| formula | space group | case | method | remark | work function [eV] | expt. |
|---|---|---|---|---|---|---|
| TiGa3 | Pm-3m | (111) surface, 6.8 Å film | PBEsol | - | 4.5 | - |
| Ni2Cu3 | R-3m | (10-11) surface, 8.7 Å film | RPBE | - | 4.1 | - |
| RuB2-type B2Os(100) surface | - | thickness t = 5.8 Å | r2SCAN | - | 5.1 | - |
| CrFeRh2(110) surface | Pmmm, #47 | thickness t = 4.2 Å | r2SCAN+rVV10 | doubtful | 4.7 | - |
| Hf3S4Se2 | - | point defect Br_{S} (site 3 of 4) in a sheet, 1 out of 12 | PBE | - | 4.9 | - |
| In2AlNSb2 | I-4m2 | (100) surface, 8.2 Å film | r2SCAN | - | 4.3 | - |
| Co | - | slab cut parallel to the (001) plane, ca. 14 Å thick, outermost cobalt exchanged for rhodium | PBEsol | - | 5.2 | - |
| Ag2Ni3Sn2(001) surface | C2/m, #12 | thickness t = 14.9 Å | PBE | - | 4.0 | - |
| SiTi(010) surface | Cmmm, #65 | thickness t = 10.3 Å | r2SCAN+rVV10 | - | 3.7 | - |
| Al2Cu(010) surface | Cmmm, #65 | thickness t = 5.8 Å | revPBE+D3(BJ) | - | 4.3 | - |
| δ′-NTi2(001) surface | - | thickness t = 6.6 Å | LDA | - | 3.4 | - |
| ScVMnCo | P4mm | (110) surface, 6.2 Å film | PBE | doubtful | 4.0 | - |
| α-Hf(10-10) surface | - | thickness t = 16.4 Å | rev-vdW-DF2 | - | 4.1 | Hf (P63/mmc): work function 3.9 eV (commercially pure, 0.2-3% Zr) |
| Co2NiSi6(100) surface | I4/mmm, #139 | thickness t = 5.7 Å | PBE | - | 4.9 | - |
| ScCu2N2Cl | P-6m2 | (11-20) surface, 6.3 Å film | PBEsol | - | 4.7 | - |
| AgIn(100) surface | C2/m, #12 | thickness t = 7.3 Å | vdW-DF-C09 | - | 4.1 | - |
| NiO2(110) surface | I4/m, #87 | thickness t = 6.7 Å | PBEsol | - | 7.4 | - |
| CoMo | - | slab cut parallel to the (101) plane, around 8 Å thick, {111} surface in the parent cubic setting, substitutional Ir on the outermost Co sites | PBE | - | 5.2 | - |
| Ra | - | slab cut parallel to the (110) plane, ca. 11 Å thick, outermost radium exchanged for barium | rev-vdW-DF2 | - | 2.6 | - |
| O2Zr | - | slab cut parallel to the (100) plane, ca. 7 Å thick, outermost oxygen exchanged for selenium | PBEsol | doubtful | 4.1 | - |
| C2InSbTi4(11-20) surface | P-6m2, #187 | thickness t = 8.0 Å | PBE | - | 3.8 | - |
| Al6Co(010) surface | Immm, #71 | thickness t = 3.8 Å | PBE | - | 4.2 | - |
| NbO | - | slab cut parallel to the (110) plane, ~8 Å thick | PBEsol | - | 3.4 | - |
| Al3C3Zn(11-20) surface | R3m, #160 | thickness t = 6.8 Å | LDA | - | 5.0 | - |